Calculated properties

HSE06 gives Al on Si's site near the interface of Si3N4 on the polar faces of Al0.25Ga0.75N (0.8 Å into the amorphous Si3N4 from interface 2, the N face, (000-1), of Al0.25Ga0.75N against Si3N4, at a site bonded to 4 N) (remark: one site in one model; this method missed its lab check) a vertical charge transition level above the Al<sub>0.25</sub>Ga<sub>0.75</sub>N VBM (charge 0 → -1) of 1.99 eV, an E<sub>relax</sub> after vertical transition (0 → -1) of 0.96 eV and a mass-weighted distortion ΔQ (0/-1) of 1.7 amu^½ Å.